{"compound": "amorphous Ga-Zn oxide (Ga:Zn = 5:1)", "system": "Zn atom (bonded to 4 O; 2.78 Å from the defect) at interstitial H (charge -1; as a hydroxyl; nearest metals Ga at 2.5 Å, Zn at 2.6 Å, Ga at 2.7 Å, Zn at 2.8 Å and Ga at 3.0 Å)", "method": "HSE06 on r2SCAN geometries", "remark": "such values missed their lab check; a learned potential made the glass; metals trap two of the electrons", "C_Q(⁶⁷Zn) [MHz]": 44.9}
{"compound": "amorphous indium-zinc oxide (1:5 In:Zn)", "system": "Zn atom (bonded to 4 O; 3.05 Å from the defect) at interstitial H (charge +1; as a hydroxyl; nearest metals Zn at 2.4 Å, Zn at 2.4 Å, Zn at 2.5 Å, Zn at 2.8 Å and Zn at 2.8 Å)", "method": "r²SCAN", "remark": "such values missed their lab check; a learned potential made the glass", "C_Q(⁶⁷Zn) [MHz]": 29.2, "electric field gradient asymmetry parameter": 0.59}
{"compound": "amorphous InGaZnO_x (In/Ga/Zn molar ratio 1/1/4)", "system": "Zn atom (bonded to 5 O; 3.63 Å from the defect) at an O vacancy holding one H (charge +1; as H on metal; the missing O was bonded to 1 Ga and 2 Zn; nearest metals Ga at 1.8 Å, Zn at 2.1 Å, Zn at 2.8 Å, Zn at 3.2 Å and Zn at 3.3 Å)", "method": "LAK on r2SCAN geometries", "remark": "such values missed their lab check; a learned potential made the glass", "C_Q(⁶⁷Zn) [MHz]": -20.9}
{"compound": "amorphous gallium-zinc oxide (1:1 Ga:Zn)", "system": "Zn atom (with a share of the trapped electrons; neighbours O at 1.92, 1.96 and 2.11 Å; nearest metal Ga at 2.42 Å; 2.41 Å from the defect) at interstitial H (charge -1; as a hydroxyl; nearest metals Zn at 2.4 Å, Zn at 2.5 Å, Ga at 2.6 Å, Ga at 2.7 Å and Zn at 2.7 Å)", "method": "r²SCAN", "remark": "such values missed their lab check; a learned potential made the glass; metals trap two of the electrons; includes a lasting rearrangement of the glass", "C_Q(⁶⁷Zn) [MHz]": -22.0, "electric field gradient asymmetry parameter": 0.60}
{"compound": "amorphous gallium-zinc oxide (1:2 Ga:Zn)", "system": "Zn atom (bonded to 4 O; 3.68 Å from the defect) at an O vacancy holding one H (charge -1; as H on metal; the missing O was bonded to 1 Ga and 2 Zn; nearest metals Zn at 1.3 Å, Zn at 2.0 Å, Ga at 2.7 Å, Ga at 3.2 Å and Ga at 3.4 Å)", "method": "LAK on r2SCAN geometries", "remark": "such values missed their lab check; a learned potential made the glass; metals trap two of the electrons, and in HSE06 such forms are almost never as stable as charge +1", "C_Q(⁶⁷Zn) [MHz]": 19.8}
{"compound": "amorphous In-Ga-Zn oxide (In:Ga:Zn = 1:3:6)", "system": "Zn atom (bonded to 4 O; 3.76 Å from the defect) at an O vacancy (charge 0; the missing O was bonded to 1 Ga and 3 Zn; nearest metals Zn at 1.5 Å, Ga at 2.2 Å, Zn at 2.4 Å, Zn at 2.6 Å and Ga at 3.1 Å)", "method": "r²SCAN", "remark": "such values missed their lab check; a learned potential made the glass; it may ionize in a larger cell", "C_Q(⁶⁷Zn) [MHz]": 21.5, "electric field gradient asymmetry parameter": 0.12}
{"compound": "amorphous In-Ga-Zn oxide (In:Ga:Zn = 3:2:1)", "system": "Zn atom (bonded to 4 O; to 5 O without the defect; 2.29 Å from the defect) at an O vacancy (charge +2; the missing O was bonded to 1 In, 1 Ga and 2 Zn; nearest metals In at 2.2 Å, Zn at 2.3 Å, Ga at 2.5 Å, Zn at 2.6 Å and In at 3.6 Å)", "method": "r²SCAN", "remark": "such values missed their lab check; a learned potential made the glass; includes a lasting rearrangement of the glass", "C_Q(⁶⁷Zn) [MHz]": 18.2, "electric field gradient asymmetry parameter": 0.18}
{"compound": "amorphous gallium-zinc oxide (1:5 Ga:Zn)", "system": "Zn atom (bonded to 4 O; 3.74 Å from the defect) at an O vacancy with one H 2.1 Å away (charge -1; as H on metal; the missing O was bonded to 1 Ga and 2 Zn; the metals nearest to the vacant site are Ga at 1.4 Å, Zn at 1.7 Å, Zn at 1.7 Å, Zn at 2.9 Å and Ga at 3.2 Å)", "method": "HSE06 on r2SCAN geometries", "remark": "such values missed their lab check; a learned potential made the glass; metals trap two of the electrons, and in HSE06 such forms are almost never as stable as charge +1", "C_Q(⁶⁷Zn) [MHz]": 31.7}
{"compound": "amorphous gallium-zinc oxide (2:1 Ga:Zn)", "system": "Zn atom (bonded to 4 O; 3.75 Å from the defect) at an O vacancy (charge 0; the missing O was bonded to 2 Ga and 1 Zn; nearest metals Ga at 1.5 Å, Ga at 1.6 Å, Zn at 2.4 Å, Zn at 3.1 Å and Ga at 3.2 Å)", "method": "LAK on r2SCAN geometries", "remark": "such values missed their lab check; a learned potential made the glass", "C_Q(⁶⁷Zn) [MHz]": -24.1}
{"compound": "amorphous InGaZnO_x (In/Ga/Zn molar ratio 2/1/3)", "system": "Zn atom (bonded to 4 O at 1.92 to 2.32 Å), defect-free quenched configuration #6", "method": "r²SCAN", "remark": "such values missed their lab check; a learned potential made the glass", "C_Q(⁶⁷Zn) [MHz]": 33.4, "electric field gradient asymmetry parameter": 0.65}
{"compound": "amorphous indium-zinc oxide (1:2 In:Zn)", "system": "Zn atom (bonded to 5 O at 2.09 to 2.27 Å), defect-free quenched configuration #5", "method": "HSE06 on r2SCAN geometries", "remark": "such values missed their lab check; a learned potential made the glass", "C_Q(⁶⁷Zn) [MHz]": 19.2}
{"compound": "amorphous In-Ga-Zn oxide (In:Ga:Zn = 1:3:2)", "system": "Zn atom (bonded to 5 O; to 4 O without the defect; 3.70 Å from the defect) at an O vacancy holding one H (charge +1; as H on metal; the missing O was bonded to 2 Ga and 1 Zn; nearest metals Ga at 1.8 Å, Zn at 2.0 Å, Ga at 2.8 Å, Zn at 3.3 Å and Ga at 3.5 Å)", "method": "HSE06 on r2SCAN geometries", "remark": "such values missed their lab check; a learned potential made the glass; includes a lasting rearrangement of the glass", "C_Q(⁶⁷Zn) [MHz]": -20.1}
{"compound": "amorphous InGaZnO_x (In/Ga/Zn molar ratio 5/1/6)", "system": "Zn atom (neighbours O at 1.90, 1.97, 1.99 and 2.09 Å; nearest metal Ga at 2.93 Å; 3.14 Å from the defect) at interstitial H (charge +1; as a hydroxyl; nearest metals Zn at 2.4 Å, Ga at 2.6 Å, Zn at 2.6 Å, Zn at 2.7 Å and In at 2.8 Å)", "method": "HSE06 on r2SCAN geometries", "remark": "such values missed their lab check; a learned potential made the glass", "C_Q(⁶⁷Zn) [MHz]": 34.6, "electric field gradient asymmetry parameter": 0.65}
{"compound": "amorphous indium-zinc oxide (1:1 In:Zn)", "system": "Zn atom (bonded to 4 O; 3.88 Å from the defect) at an O vacancy holding two H (charge 0; as two H on metals; the missing O was bonded to 3 In and 1 Zn; nearest metals Zn at 1.9 Å, In at 2.1 Å, In at 2.2 Å, In at 2.8 Å and In at 3.0 Å)", "method": "HSE06 on r2SCAN geometries", "remark": "such values missed their lab check; a learned potential made the glass", "C_Q(⁶⁷Zn) [MHz]": 12.8}
{"compound": "amorphous indium-zinc oxide (1:3 In:Zn)", "system": "Zn atom (bonded to 4 O; 3.97 Å from the defect) at interstitial H (charge -1; as a hydroxyl; nearest metals Zn at 2.4 Å, Zn at 2.4 Å, Zn at 2.7 Å, Zn at 2.8 Å and Zn at 2.9 Å)", "method": "HSE06 on r2SCAN geometries", "remark": "such values missed their lab check; a learned potential made the glass; it may ionize in a larger cell; metals trap two of the electrons, and in HSE06 such forms are almost never as stable as charge +1; includes a lasting rearrangement of the glass", "C_Q(⁶⁷Zn) [MHz]": 19.3}
{"compound": "a-InGaZnO4", "system": "Zn atom (bonded to 4 O; 3.90 Å from the defect) (the lower in coupling of 2 such) at an O vacancy holding one H (charge -1; as H on metal; the missing O was bonded to 2 In, 1 Ga and 1 Zn; nearest metals In at 1.8 Å, Zn at 1.9 Å, Ga at 2.3 Å, In at 2.6 Å and Zn at 3.0 Å)", "method": "r²SCAN", "remark": "such values missed their lab check; a learned potential made the glass; it may ionize in a larger cell; metals trap two of the electrons, and in HSE06 such forms are almost never as stable as charge +1; the sign means little, as η is near 1", "C_Q(⁶⁷Zn) [MHz]": -22.3, "electric field gradient asymmetry parameter": 0.96}